Calculated properties

Crystal  Case  Functional  Remark  Result
glassy InGaZnO4  In atom (bonded to 6 O at 2.07 to 2.41 Å), pristine, quenched model 1  DFT-r2SCAN  such values missed their lab check, which had only other elements; a learned potential made the glass  C_Q (e²qQ/h) of ¹¹⁵In 266 MHz; quadrupolar asymmetry 0.55
non-crystalline In-Ga oxide of metal composition In:Ga = 3:1  In atom (bonded to 5 O; to 6 O without the defect; 3.80 Å from the defect) at an O vacancy holding two H (charge +2; as one H on metal and a hydroxyl; the missing O was bonded to 1 In and 2 Ga; nearest metals In at 1.8 Å, Ga at 1.8 Å, Ga at 2.7 Å, Ga at 2.9 Å and Ga at 3.5 Å)  DFT-r2SCAN  such values missed their lab check, which had only other elements; a learned potential made the glass  C_Q (e²qQ/h) of ¹¹⁵In 346 MHz; quadrupolar asymmetry 0.01
non-crystalline In-Zn oxide of metal composition In:Zn = 1:1  In atom (bonded to 5 O; 2.51 Å from the defect) at interstitial H (charge -1; as H on metal; nearest metals In at 1.8 Å, Zn at 1.9 Å, In at 2.5 Å, In at 2.8 Å and Zn at 2.8 Å)  DFT-r2SCAN  such values missed their lab check, which had only other elements; a learned potential made the glass; usually not the lowest form at this charge  C_Q (e²qQ/h) of ¹¹⁵In 118 MHz; quadrupolar asymmetry 0.23
amorphous In2O3  In atom (bonded to 6 O; to 5 O without the defect; 2.61 Å from the defect) at interstitial H (charge +1; as a hydroxyl; nearest metals In at 2.6 Å, In at 2.8 Å, In at 2.9 Å, In at 3.2 Å and In at 3.3 Å)  HSE06 on r2SCAN geometries  such values missed their lab check, which had only other elements; a learned potential made the glass; the sign means little, as η is near 1  C_Q (e²qQ/h) of ¹¹⁵In 235 MHz
amorphous In-Ga-Zn-O (In:Ga:Zn = 1:3:6)  In atom (bonded to 6 O at 2.08 to 2.35 Å), pristine, quenched model 1  HSE06 on r2SCAN geometries  such values missed their lab check, which had only other elements; a learned potential made the glass  C_Q (e²qQ/h) of ¹¹⁵In -107 MHz
amorphous In-Ga-Zn-O (In:Ga:Zn = 2:2:1)  In atom (bonded to 7 O; to 6 O without the defect; 2.89 Å from the defect) at interstitial H (charge -1; as a hydroxyl; nearest metals Ga at 2.7 Å, Zn at 2.7 Å, In at 2.9 Å, In at 2.9 Å and In at 3.1 Å)  HSE06 on r2SCAN geometries  such values missed their lab check, which had only other elements; a learned potential made the glass; metals trap two of the electrons, and in HSE06 such forms are almost never as stable as charge +1  C_Q (e²qQ/h) of ¹¹⁵In -147 MHz
amorphous In-Zn oxide (In:Zn = 1:3)  In atom (bonded to 5 O and 1 H; to 6 O without the defect; 1.99 Å from the defect) at an O vacancy holding two H (charge 0; as two H on metals; the missing O was bonded to 1 In and 3 Zn; nearest metals Zn at 1.9 Å, Zn at 2.1 Å, Zn at 2.2 Å, In at 2.3 Å and Zn at 3.0 Å)  HSE06 on r2SCAN geometries  such values missed their lab check, which had only other elements; a learned potential made the glass  C_Q (e²qQ/h) of ¹¹⁵In -160 MHz
amorphous In-Ga-Zn oxide (In:Ga:Zn = 1:3:2)  In atom (bonded to 4 O at 2.01 to 2.08 Å), defect-free, quenched sample 7  LAK on r2SCAN geometries  such values missed their lab check, which had only other elements; a learned potential made the glass  C_Q (e²qQ/h) of ¹¹⁵In -206 MHz
amorphous In-Ga-Zn-O (In:Ga:Zn = 10:1:1)  In atom (with a share of the trapped electrons; neighbours O at 2.13, 2.15, 2.18 and 2.59 Å; nearest metal In at 2.91 Å; 4.44 Å from the defect) at interstitial H (charge -1; as a hydroxyl; nearest metals Ga at 2.4 Å, In at 2.4 Å, Zn at 2.6 Å, In at 2.8 Å and In at 3.1 Å)  DFT-r2SCAN  such values missed their lab check, which had only other elements; a learned potential made the glass; metals trap two of the electrons, and in HSE06 such forms are almost never as stable as charge +1; includes a lasting rearrangement of the glass  C_Q (e²qQ/h) of ¹¹⁵In -247 MHz; quadrupolar asymmetry 0.36
amorphous In-Ga-Zn-O (In:Ga:Zn = 4:2:3)  In atom (with a share of the trapped electrons; neighbours O at 2.11, 2.18, 2.21 and 2.38 Å; nearest metal Ga at 2.76 Å; 3.03 Å from the defect) at interstitial H (charge -1; as a hydroxyl; nearest metals Zn at 2.7 Å, Ga at 2.7 Å, Zn at 2.7 Å, In at 2.8 Å and In at 3.0 Å)  LAK on r2SCAN geometries  such values missed their lab check, which had only other elements; a learned potential made the glass; metals trap two of the electrons, and in HSE06 such forms are almost never as stable as charge +1; includes a lasting rearrangement of the glass; the sign means little, as η is near 1  C_Q (e²qQ/h) of ¹¹⁵In -219 MHz; quadrupolar asymmetry 0.94
amorphous In-Ga-Zn-O (In:Ga:Zn = 2:1:1)  In atom (bonded to 6 O at 2.14 to 2.28 Å), pristine, quenched model 5  LAK on r2SCAN geometries  such values missed their lab check, which had only other elements; a learned potential made the glass  C_Q (e²qQ/h) of ¹¹⁵In 140 MHz
amorphous In-Ga-Zn oxide (In:Ga:Zn = 1:1:2)  In atom (bonded to 6 O; 3.46 Å from the defect) at interstitial H (charge -1; as H on metal; nearest metals Zn at 1.7 Å, In at 1.9 Å, Zn at 2.7 Å, Ga at 2.9 Å and Zn at 3.4 Å)  HSE06 on r2SCAN geometries  such values missed their lab check, which had only other elements; a learned potential made the glass; usually not the lowest form at this charge; includes a lasting rearrangement of the glass  C_Q (e²qQ/h) of ¹¹⁵In 253 MHz